First-principles data

crystal & theory & remark & APB energy, Si-rich limit (μ_Si of elemental Si) [J m⁻²] \\
\hline
Ni-rich antiphase boundary on (1 1 1) with displacement vector 1/2[1 0 0] in fluorite NiSi2 & DFT (PBEsol) & not checked against measurements & 1.456 \\